Calculated properties

crystal; symmetry; functional; computed electronic band gap [eV]
antifluorite Rb2S; Fm-3m; optB88-vdW; 1.90